Relaxed structures from a DFT study of a Ga vacancy near the interface of SiO2 on the polar faces of Al0.25Ga0.75N

They can include metastable forms and reference structures, such as a clean host or a free molecule. Learned potentials proposed many of the starting structures, and made any amorphous part.

A periodic cell (Al20Ga58H6N75O73Si33, net moment 1 μB), relaxed in HSE06:
265
Lattice="11.4786 0 0 -0.4415 11.4701 0 0.8757 -0.6175 24.9292" pbc="T T T"
N 2.282 8.828 0.431
N 8.471 7.174 0.474
N 4.603 11.057 0.564
N 9.377 4.154 0.665
N 6.217 4.89 0.729
N 3.276 5.707 0.694
N 0.136 6.436 0.674
N 5.405 7.923 0.664
N 1.011 3.392 0.828
N 10.73 9.556 0.827
N 7.753 10.313 0.824
N 1.851 0.407 0.863
N 10.344 1.139 0.908
N 7.197 1.901 0.853
N 4.109 2.696 0.943
Ga 8.004 5.403 1.231
Ga 1.897 7.015 1.225
Ga 10.268 7.7 1.198
Ga 4.082 9.293 1.179
Al 1.028 10.057 1.239
Ga 6.768 0.082 1.328
Ga 3.725 0.846 1.277
Ga 11.128 4.693 1.314
Ga 7.196 8.506 1.285
Al 0.562 1.658 1.431
Ga 8.982 2.394 1.385
Ga 2.762 3.971 1.408
Al 4.996 6.169 1.354
Al 9.456 10.858 1.394
Ga 5.885 3.17 1.486
N 8.004 5.45 3.218
N 1.943 7.002 3.207
N 10.246 7.713 3.174
N 7.133 8.486 3.232
N 4.091 9.231 3.174
N 1.076 9.976 3.182
N 6.744 0.094 3.277
N 3.701 0.853 3.255
N 0.595 1.649 3.293
N 8.941 2.412 3.326
N 2.778 3.998 3.34
N 11.139 4.691 3.26
N 4.977 6.222 3.255
N 9.412 10.804 3.268
N 5.879 3.21 3.395
Ga 1.92 0.32 3.804
Ga 0.138 6.481 3.839
Al 5.398 7.99 3.84
Al 2.372 8.745 3.793
Ga 10.753 9.501 3.776
Ga 10.291 1.131 3.892
Ga 7.179 1.879 3.947
Ga 4.093 2.656 3.923
Ga 1.001 3.442 3.923
Ga 9.361 4.215 3.902
Al 6.288 4.98 3.902
Al 3.234 5.749 3.885
Ga 8.483 7.221 3.864
Ga 7.629 10.278 3.883
Ga 4.546 11.022 3.888
N 1.959 0.573 5.728
N 2.56 8.571 5.693
N 10.492 9.451 5.693
N 10.275 1.136 5.825
N 9.405 4.228 5.848
N 6.287 4.982 5.795
N 3.205 5.753 5.788
N 0.154 6.457 5.814
N 8.478 7.241 5.814
N 5.394 8.029 5.753
N 7.57 10.321 5.837
N 7.155 1.853 5.88
N 4.087 2.661 5.861
N 0.959 3.469 5.853
N 4.567 11.018 5.855
Ga 8.938 2.419 6.441
Ga 2.751 3.959 6.447
Al 11.142 4.709 6.437
Al 1.883 6.938 6.427
Ga 9.353 10.841 6.434
Al 6.729 0.106 6.465
Ga 3.713 0.855 6.49
Ga 0.537 1.667 6.472
Ga 5.866 3.202 6.478
Ga 8.036 5.465 6.502
Ga 4.978 6.255 6.494
Ga 10.257 7.692 6.451
Ga 7.153 8.516 6.479
Al 4.167 9.278 6.461
N 11.145 4.698 8.315
N 1.894 6.979 8.304
N 4.149 9.25 8.349
N 9.371 10.808 8.339
N 6.711 0.128 8.352
N 3.645 0.913 8.414
N 0.597 1.62 8.386
N 8.939 2.405 8.355
N 5.83 3.245 8.427
N 2.78 3.941 8.378
N 7.994 5.453 8.446
N 10.228 7.763 8.365
N 7.1 8.495 8.433
N 5.024 6.261 8.483
N 1.018 10.127 8.789
Al 4.087 2.7 8.945
Ga 0.089 6.49 8.941
Ga 2.35 8.777 8.902
Al 1.917 0.433 9.015
Ga 10.269 1.124 8.969
Ga 7.17 1.923 9.014
Ga 0.995 3.428 9.022
Ga 9.38 4.185 9.007
Ga 3.239 5.708 9.041
Ga 10.68 9.546 8.993
Ga 7.603 10.303 8.985
Ga 4.519 11.058 9.033
Al 6.285 4.965 9.134
Ga 8.47 7.245 9.093
Al 5.391 8.023 9.149
N 4.061 2.738 10.78
N 10.268 1.141 10.865
N 9.402 4.126 10.913
N 0.128 6.524 10.851
N 2.355 8.698 10.893
N 7.633 10.317 10.889
N 1.949 0.484 10.97
N 7.223 1.927 10.955
N 0.958 3.358 10.953
N 3.168 5.745 11.019
N 8.493 7.243 11.023
N 10.663 9.569 10.988
Ga 1.027 10.087 11.009
N 4.489 11.042 10.996
N 6.286 4.942 11.092
N 5.33 8.088 11.116
Al 1.843 6.986 11.231
Ga 6.741 0.129 11.515
Ga 3.748 1.002 11.482
Al 0.518 1.597 11.544
Al 8.985 2.39 11.539
Ga 11.165 4.71 11.504
Ga 9.369 10.857 11.527
Ga 5.793 3.093 11.582
Ga 2.716 3.908 11.646
Ga 8.132 5.422 11.668
Ga 10.28 7.772 11.723
Ga 7.191 8.558 11.659
Al 3.935 9.343 11.718
Ga 4.95 6.241 11.793
O 5.106 2.018 13.043
O 11.691 1.102 13.173
O 9.241 2.166 13.236
H 2.768 3.762 13.167
O 11.38 5.169 13.238
H 10.498 7.852 13.239
O 6.904 -0.121 13.275
O 3.087 9.614 13.252
O 8.698 5.261 13.376
O 7.581 8.925 13.413
O 4.978 6.096 13.619
O 9.092 11.083 13.633
Si 10.269 1.143 13.924
Si 7.535 10.416 13.997
Si 10.089 5.243 14.185
Si 5.242 2.217 14.665
Si 3.174 9.184 14.815
O 6.401 3.368 14.86
O 3.249 7.585 14.894
Si 4.188 6.283 15.013
O 3.76 2.595 15.194
O 10.212 4.001 15.21
O 3.095 5.101 15.231
O 10.097 6.544 15.183
O 4.576 9.811 15.261
O 5.65 0.925 15.523
O 10.589 1.46 15.475
O 7.086 10.518 15.55
O 1.195 3.17 15.69
Si 2.734 3.655 15.842
O 1.94 9.566 15.825
Si 5.54 10.881 15.95
Si 11.1 2.931 15.998
O 7.81 5.516 15.957
Si 7.177 4.002 16.141
O 5.153 6.448 16.346
Si 8.984 6.629 16.331
O 8.672 8.223 16.594
O 10.937 9.66 16.693
O 8.21 2.939 16.786
Si 1.01 9.405 17.152
O 6.02 4.18 17.265
O 3.006 3.743 17.414
Si 9.499 9.365 17.413
O 5.221 10.678 17.502
O 10.696 3.043 17.573
Si 5.668 5.693 17.71
O 9.533 6.136 17.773
O 8.594 10.679 17.751
O 1.112 7.954 17.926
Si 9.159 2.924 18.11
O 1.482 10.55 18.225
O 6.987 6.229 18.542
Si 3.171 4.601 18.749
O 4.441 5.61 18.745
O 9.027 1.554 18.932
O 9.941 8.882 18.901
Si 5.515 -0.402 19.045
O 1.884 5.556 18.952
Si 8.502 5.734 18.954
Si 8.552 0.029 19.088
O 8.667 4.124 19.1
O 4.559 0.905 19.193
Si 1.439 7.075 19.27
O 7 0.029 19.453
Si 1.75 -0.365 19.743
O 3.42 3.447 19.838
O 4.545 9.736 19.836
O 2.136 1.19 19.945
O 2.664 7.831 20.007
Si 3.609 1.871 20.1
Si 10.05 9.811 20.229
O 11.273 10.848 20.203
O 8.981 6.466 20.309
O 11.654 6.86 20.292
O 8.767 10.759 20.372
Si 3.33 9.12 20.715
O 2.228 10.295 20.794
Si 10.263 7.099 21.069
O 10.158 8.687 21.363
O 4.307 1.917 21.553
O 5.76 -0.242 22.101
O 3.65 8.672 22.254
Si 5.224 1.167 22.616
O 10.135 6.446 22.587
O 6.154 8.63 23.148
O 5.351 4.2 23.202
O 1.558 7.303 23.23
O 11.48 4.248 23.272
O 2.75 4.702 23.322
O 6.418 1.94 23.396
O 10.175 1.912 23.365
O 8.77 4.103 23.367
O 7.399 6.252 23.377
O 1.531 0.869 23.499
O 4.675 6.608 23.526
O 8.731 8.323 23.543
Si 2.692 8.374 23.538
Ga 6.009 10.366 23.508
O 8.192 -0.568 23.557
Ga 1.18 5.56 23.646
O 10.323 10.343 23.641
Ga 7.009 3.721 23.709
Si 8.955 6.739 23.659
O 1.986 9.852 23.681
O 4.112 0.642 23.757
Si 10.194 3.455 23.777
Si 4.2 5.074 23.82
Si 6.148 7.227 23.816
Ga 11.26 0.593 23.855
Si 2.697 -0.064 24.032
Si 8.846 9.846 23.985
H 1.916 2.76 24.734
H 11.552 9.04 24.737
H 8.029 1.258 24.759
H 5.09 2.126 24.862

A periodic cell (Al20Ga58H6N75O73Si33, charge -1, net moment 2 μB), relaxed in HSE06:
265
Lattice="11.4786 0 0 -0.4415 11.4701 0 0.8757 -0.6175 24.9292" pbc="T T T"
N 2.277 8.832 0.424
N 8.468 7.177 0.475
N 4.597 11.056 0.567
N 9.374 4.155 0.663
N 6.215 4.89 0.731
N 3.272 5.709 0.695
N 0.135 6.437 0.675
N 5.401 7.925 0.666
N 1.009 3.39 0.83
N 10.729 9.558 0.821
N 7.751 10.315 0.821
N 1.848 0.405 0.855
N 10.341 1.138 0.908
N 7.193 1.901 0.854
N 4.105 2.695 0.944
Ga 8.002 5.405 1.238
Ga 1.895 7.024 1.249
Ga 10.268 7.703 1.206
Ga 4.07 9.292 1.205
Ga 6.763 0.081 1.336
Ga 3.719 0.844 1.289
Ga 11.127 4.694 1.32
Ga 7.19 8.507 1.295
Al 1.029 10.052 1.258
Al 0.562 1.654 1.437
Ga 8.979 2.394 1.39
Ga 2.759 3.973 1.416
Al 4.99 6.171 1.363
Al 9.456 10.855 1.4
Ga 5.88 3.168 1.491
N 8 5.448 3.219
N 1.937 7.003 3.211
N 10.243 7.711 3.174
N 7.128 8.483 3.234
N 4.081 9.229 3.179
N 1.074 9.972 3.174
N 6.742 0.091 3.278
N 3.696 0.85 3.256
N 0.593 1.643 3.295
N 8.937 2.409 3.327
N 2.775 3.996 3.343
N 11.135 4.687 3.26
N 4.972 6.218 3.258
N 9.41 10.799 3.269
N 5.875 3.206 3.397
Ga 1.916 0.301 3.817
Ga 0.142 6.48 3.848
Ga 10.764 9.499 3.786
Ga 10.289 1.126 3.894
Ga 4.085 2.651 3.932
Ga 0.999 3.437 3.927
Ga 9.359 4.213 3.907
Al 6.282 4.978 3.907
Al 3.225 5.755 3.902
Ga 8.481 7.221 3.87
Al 5.385 7.991 3.856
Al 2.363 8.744 3.911
Ga 7.626 10.274 3.888
Ga 4.538 11.011 3.896
Ga 7.174 1.873 3.952
N 1.951 0.569 5.73
N 2.48 8.636 5.731
N 10.487 9.449 5.693
N 10.268 1.131 5.826
N 9.405 4.221 5.85
N 6.287 4.972 5.797
N 3.201 5.724 5.796
N 0.159 6.446 5.813
N 8.484 7.234 5.815
N 5.414 8.023 5.758
N 7.571 10.316 5.838
N 7.151 1.843 5.883
N 4.083 2.644 5.867
N 0.955 3.458 5.854
N 4.567 11.004 5.853
Ga 8.933 2.414 6.44
Ga 2.749 3.955 6.445
Al 11.148 4.71 6.434
Al 1.913 7.02 6.381
Ga 10.271 7.686 6.437
Al 4.076 9.234 6.406
Ga 9.35 10.833 6.431
Al 6.717 0.089 6.46
Ga 3.708 0.829 6.481
Ga 0.532 1.66 6.466
Ga 5.858 3.194 6.476
Ga 8.033 5.462 6.498
Ga 4.966 6.257 6.479
Ga 7.145 8.506 6.474
N 11.139 4.686 8.315
N 1.892 6.963 8.294
N 4.147 9.235 8.329
N 9.36 10.803 8.339
N 6.705 0.119 8.35
N 3.636 0.898 8.414
N 0.584 1.615 8.382
N 8.932 2.399 8.356
N 5.825 3.235 8.428
N 2.775 3.924 8.381
N 7.989 5.444 8.446
N 10.222 7.751 8.357
N 7.1 8.487 8.434
N 5.022 6.249 8.477
Ga 2.34 8.773 8.843
N 0.997 10.119 8.818
Al 4.082 2.688 8.939
Ga 0.093 6.483 8.919
Al 1.9 0.423 8.996
Ga 10.26 1.117 8.964
Ga 7.163 1.912 9.008
Ga 0.991 3.42 9.015
Ga 9.375 4.179 9.004
Ga 3.233 5.702 9.018
Ga 10.663 9.532 8.98
Ga 7.593 10.294 8.978
Ga 4.513 11.028 9.007
Al 6.278 4.959 9.128
Ga 8.466 7.236 9.085
Al 5.382 8.015 9.127
N 4.06 2.721 10.782
N 0.123 6.515 10.838
N 10.259 1.134 10.864
N 9.397 4.119 10.915
N 2.354 8.689 10.862
N 7.621 10.311 10.887
N 1.924 0.473 10.955
N 7.219 1.916 10.95
N 0.954 3.35 10.95
N 3.167 5.731 11.01
N 8.488 7.233 11.02
N 10.646 9.555 10.981
Ga 1.016 10.066 10.956
N 4.481 11.024 10.987
N 6.282 4.934 11.092
N 5.328 8.077 11.104
Al 1.844 6.98 11.185
Ga 3.717 0.971 11.405
Ga 6.728 0.122 11.51
Al 0.509 1.589 11.536
Al 8.978 2.382 11.534
Ga 11.164 4.707 11.494
Ga 9.361 10.846 11.51
Ga 5.794 3.086 11.584
Ga 2.714 3.899 11.638
Ga 7.184 8.549 11.647
Ga 8.128 5.415 11.667
Ga 10.278 7.762 11.711
Al 3.924 9.317 11.696
Ga 4.943 6.236 11.78
O 5.164 2.065 13.069
O 11.686 1.107 13.171
O 9.233 2.166 13.236
H 2.766 3.752 13.162
O 11.376 5.161 13.233
H 10.494 7.834 13.229
O 3.089 9.541 13.245
O 6.895 -0.127 13.273
O 8.694 5.267 13.384
O 7.577 8.92 13.407
O 4.97 6.133 13.616
O 9.087 11.083 13.639
Si 10.264 1.142 13.918
Si 7.531 10.411 13.988
Si 10.09 5.247 14.182
Si 5.278 2.253 14.678
Si 3.174 9.191 14.82
O 6.413 3.421 14.892
Si 4.21 6.289 15.026
O 3.291 7.605 15
O 3.785 2.601 15.21
O 10.223 4.012 15.219
O 3.109 5.108 15.227
O 10.108 6.549 15.185
O 4.537 9.905 15.252
O 10.593 1.466 15.469
O 7.084 10.508 15.544
O 5.714 0.978 15.555
O 1.21 3.171 15.686
Si 2.749 3.662 15.838
O 1.92 9.576 15.81
Si 5.552 10.916 15.95
Si 11.113 2.933 15.99
O 7.832 5.526 15.989
Si 7.202 4.013 16.174
Si 9.005 6.641 16.339
O 5.191 6.416 16.354
O 8.679 8.233 16.597
O 10.933 9.68 16.701
O 8.238 2.94 16.795
Si 1.009 9.416 17.146
O 6.064 4.172 17.322
O 3.016 3.762 17.411
Si 9.496 9.38 17.417
O 5.247 10.684 17.504
O 10.722 3.04 17.572
Si 5.692 5.69 17.734
O 9.558 6.162 17.785
O 8.589 10.693 17.758
O 1.107 7.966 17.925
Si 9.188 2.93 18.117
O 1.492 10.56 18.216
O 7.007 6.24 18.565
Si 3.18 4.613 18.749
O 4.454 5.618 18.757
O 9.048 1.564 18.947
O 1.893 5.57 18.947
O 9.934 8.892 18.904
Si 5.525 -0.391 19.044
Si 8.527 5.748 18.963
Si 8.559 0.042 19.099
O 8.703 4.138 19.1
O 4.562 0.913 19.178
Si 1.445 7.088 19.267
O 7.006 0.053 19.463
Si 1.758 -0.358 19.736
O 3.423 3.453 19.834
O 4.554 9.748 19.835
O 2.143 1.198 19.937
O 2.675 7.845 19.993
Si 3.618 1.877 20.094
Si 10.057 9.82 20.232
O 11.278 10.858 20.187
O 8.999 6.477 20.32
O 11.666 6.868 20.294
O 8.773 10.766 20.38
Si 3.339 9.127 20.717
O 2.234 10.302 20.784
Si 10.279 7.108 21.084
O 10.18 8.698 21.365
O 4.324 1.918 21.54
O 5.755 -0.248 22.109
O 3.652 8.668 22.249
Si 5.226 1.167 22.618
O 10.141 6.455 22.596
O 6.155 8.629 23.145
O 5.348 4.199 23.206
O 1.561 7.303 23.22
O 11.476 4.258 23.269
O 2.751 4.704 23.317
O 6.422 1.942 23.39
O 10.182 1.918 23.358
O 8.767 4.101 23.362
O 7.401 6.258 23.379
O 1.527 0.868 23.49
O 4.676 6.607 23.523
O 8.734 8.33 23.534
Si 2.692 8.377 23.541
Ga 6.001 10.362 23.525
O 8.184 -0.568 23.554
O 10.315 10.353 23.628
O 4.103 0.657 23.748
Ga 7.007 3.723 23.719
Ga 1.183 5.563 23.659
Si 8.955 6.747 23.667
O 1.991 9.859 23.655
Si 10.193 3.46 23.778
Si 4.198 5.076 23.828
Si 6.146 7.229 23.824
Ga 11.258 0.597 23.863
Si 2.693 -0.063 24.029
Si 8.842 9.852 23.986
H 1.915 2.757 24.736
H 11.554 9.04 24.731
H 8.025 1.257 24.76
H 5.08 2.124 24.863

A periodic cell (Al20Ga58H6N75O73Si33, charge -2, net moment 1 μB), relaxed in HSE06:
265
Lattice="11.4786 0 0 -0.4415 11.4701 0 0.8757 -0.6175 24.9292" pbc="T T T"
N 2.268 8.836 0.419
N 8.463 7.183 0.481
N 4.59 11.056 0.568
N 9.367 4.156 0.658
N 6.21 4.889 0.728
N 3.267 5.708 0.692
N 0.128 6.439 0.673
N 5.396 7.925 0.666
N 1.839 0.4 0.85
N 1 3.388 0.83
N 10.723 9.56 0.811
N 7.747 10.318 0.815
N 10.334 1.136 0.904
N 7.186 1.9 0.851
N 4.097 2.691 0.943
Ga 7.997 5.408 1.246
Ga 10.267 7.712 1.229
Ga 4.061 9.291 1.21
Ga 6.759 0.08 1.345
Ga 3.708 0.84 1.301
Ga 11.12 4.696 1.325
Ga 1.887 7.024 1.254
Ga 7.186 8.511 1.307
Al 1.015 10.048 1.283
Al 0.554 1.65 1.444
Ga 8.972 2.393 1.393
Ga 2.751 3.971 1.419
Al 4.985 6.17 1.366
Al 9.454 10.849 1.417
Ga 5.872 3.167 1.493
N 7.99 5.445 3.218
N 1.93 6.998 3.207
N 10.237 7.71 3.175
N 7.122 8.482 3.235
N 4.076 9.225 3.176
N 1.065 9.964 3.176
N 6.731 0.088 3.279
N 3.683 0.845 3.26
N 0.583 1.638 3.296
N 8.925 2.409 3.325
N 2.766 3.992 3.342
N 11.126 4.683 3.258
N 4.964 6.213 3.257
N 9.398 10.803 3.267
N 5.862 3.203 3.396
Ga 1.897 0.282 3.828
Ga 10.274 1.117 3.901
Ga 4.073 2.644 3.935
Ga 0.986 3.432 3.929
Ga 9.349 4.211 3.91
Al 6.275 4.974 3.911
Al 3.214 5.752 3.905
Ga 0.128 6.484 3.855
Ga 8.483 7.223 3.883
Al 5.38 7.987 3.859
Al 2.35 8.742 3.918
Ga 10.741 9.501 3.907
Ga 7.627 10.273 3.905
Ga 4.529 11.005 3.898
Ga 7.164 1.869 3.954
N 1.94 0.573 5.734
N 2.511 8.603 5.724
N 10.243 1.123 5.825
N 9.392 4.21 5.85
N 6.275 4.958 5.798
N 3.194 5.705 5.797
N 0.149 6.441 5.811
N 8.474 7.21 5.819
N 5.421 8.009 5.756
N 10.593 9.492 5.755
N 7.541 10.318 5.842
N 7.133 1.839 5.884
N 4.07 2.633 5.871
N 0.94 3.453 5.855
N 4.553 10.998 5.854
Ga 8.921 2.399 6.435
Ga 2.734 3.943 6.444
Al 11.132 4.715 6.427
Al 1.902 7.011 6.367
Ga 10.279 7.775 6.393
Al 4.084 9.216 6.394
Ga 9.388 10.759 6.387
Al 6.708 0.079 6.457
Ga 3.696 0.816 6.48
Ga 0.503 1.648 6.451
Ga 5.845 3.188 6.476
Ga 8.027 5.46 6.495
Ga 4.958 6.249 6.47
Ga 7.156 8.5 6.459
N 11.125 4.674 8.313
N 1.882 6.945 8.286
N 10.205 7.736 8.343
N 4.144 9.221 8.32
N 9.337 10.798 8.326
N 6.686 0.113 8.351
N 3.624 0.887 8.423
N 0.565 1.608 8.372
N 8.914 2.395 8.354
N 5.81 3.228 8.432
N 2.764 3.91 8.385
N 7.976 5.432 8.449
N 7.091 8.476 8.428
N 5.011 6.236 8.473
Ga 2.331 8.76 8.805
N 0.99 10.106 8.808
Ga 10.238 1.102 8.94
Al 4.071 2.679 8.941
Ga 0.073 6.479 8.896
Ga 10.651 9.523 8.915
Al 1.873 0.409 8.965
Ga 7.15 1.903 9.002
Ga 0.974 3.409 9.007
Ga 9.361 4.171 9.001
Ga 3.223 5.69 9.009
Ga 7.583 10.285 8.959
Ga 4.504 11.007 8.996
Al 6.269 4.952 9.126
Ga 8.462 7.229 9.069
Al 5.379 8.001 9.112
N 10.24 1.126 10.849
N 4.053 2.698 10.795
N 11.59 6.503 10.822
N 2.343 8.675 10.824
N 1.887 0.453 10.927
N 7.208 1.905 10.943
N 0.944 3.336 10.949
N 9.386 4.111 10.92
N 10.628 9.54 10.948
Ga 0.993 10.04 10.903
N 7.599 10.304 10.879
N 3.159 5.717 11.01
N 8.476 7.224 11.013
N 4.46 10.995 10.994
N 6.273 4.929 11.098
N 5.323 8.058 11.088
Al 1.834 6.971 11.158
Ga 3.673 0.933 11.321
Ga 6.71 0.115 11.505
Al 0.488 1.573 11.519
Al 8.966 2.37 11.528
Ga 11.157 4.702 11.484
Ga 9.348 10.831 11.46
Ga 5.795 3.081 11.588
Ga 2.702 3.886 11.64
Ga 7.174 8.54 11.634
Ga 8.125 5.413 11.67
Ga 10.269 7.757 11.686
Al 3.909 9.267 11.677
Ga 4.933 6.231 11.778
O 5.252 2.142 13.115
O 11.674 1.076 13.153
O 9.234 2.162 13.234
H 2.759 3.751 13.166
O 11.387 5.163 13.224
H 10.485 7.83 13.205
O 3.081 9.328 13.239
O 6.882 -0.111 13.272
O 8.707 5.292 13.393
O 7.544 8.921 13.4
O 4.954 6.199 13.626
O 9.063 11.079 13.675
Si 10.258 1.127 13.912
Si 7.505 10.411 13.985
Si 10.108 5.261 14.179
Si 5.342 2.341 14.707
Si 3.177 9.216 14.843
O 6.445 3.532 14.933
Si 4.279 6.317 15.079
O 3.836 2.667 15.221
O 10.25 4.026 15.22
O 3.114 5.183 15.239
O 10.145 6.558 15.196
O 4.363 10.236 15.169
O 3.51 7.711 15.257
O 10.626 1.477 15.454
O 7.012 10.477 15.534
O 5.838 1.115 15.633
O 1.247 3.2 15.667
Si 2.778 3.717 15.827
O 1.863 9.542 15.777
Si 5.522 11.011 15.939
Si 11.15 2.941 15.97
O 7.896 5.525 16.047
Si 7.262 4.021 16.228
O 5.296 6.315 16.381
Si 9.055 6.651 16.362
O 8.684 8.234 16.597
O 10.92 9.69 16.712
O 8.306 2.925 16.794
Si 0.995 9.412 17.14
O 3.044 3.802 17.403
O 6.166 4.128 17.427
Si 9.485 9.386 17.421
O 5.216 10.677 17.481
O 10.784 3.029 17.563
O 8.579 10.701 17.746
Si 5.758 5.647 17.795
O 9.619 6.2 17.814
O 1.094 7.971 17.936
Si 9.254 2.922 18.116
O 1.499 10.561 18.197
O 7.061 6.232 18.616
Si 3.202 4.625 18.756
O 4.496 5.605 18.793
O 1.919 5.587 18.949
O 9.911 8.893 18.909
Si 5.522 -0.382 19.022
O 9.094 1.562 18.953
Si 8.591 5.75 18.984
Si 8.563 0.052 19.092
O 8.784 4.14 19.094
O 4.556 0.92 19.157
Si 1.462 7.1 19.274
O 7.004 0.082 19.423
Si 1.757 -0.359 19.718
O 3.412 3.45 19.829
O 4.566 9.765 19.835
O 2.141 1.196 19.924
O 2.704 7.857 19.974
Si 3.615 1.875 20.086
Si 10.051 9.823 20.232
O 11.272 10.861 20.157
O 9.047 6.464 20.35
O 11.699 6.879 20.32
O 8.761 10.764 20.374
Si 3.351 9.138 20.717
O 2.231 10.3 20.767
Si 10.314 7.116 21.115
O 10.201 8.709 21.366
O 4.329 1.91 21.525
O 5.75 -0.253 22.113
O 3.652 8.671 22.245
Si 5.222 1.163 22.618
O 10.165 6.474 22.626
O 6.152 8.63 23.143
O 5.344 4.197 23.202
O 1.564 7.304 23.208
O 10.185 1.921 23.347
O 8.762 4.095 23.348
O 11.472 4.26 23.262
O 2.748 4.712 23.309
O 6.419 1.942 23.38
O 7.408 6.264 23.379
O 8.176 -0.565 23.548
O 1.522 0.87 23.482
O 4.681 6.605 23.518
O 8.733 8.34 23.523
Si 2.687 8.383 23.542
Ga 5.994 10.361 23.537
O 1.99 9.867 23.629
O 10.305 10.363 23.602
O 4.092 0.665 23.74
Ga 7.003 3.723 23.723
Ga 1.178 5.566 23.666
Si 8.958 6.761 23.681
Si 10.189 3.461 23.776
Si 4.195 5.076 23.827
Si 6.147 7.231 23.827
Ga 11.255 0.6 23.869
Si 2.686 -0.062 24.029
Si 8.838 9.861 23.986
H 1.905 2.752 24.737
H 11.55 9.038 24.723
H 8.018 1.253 24.758
H 5.067 2.117 24.862
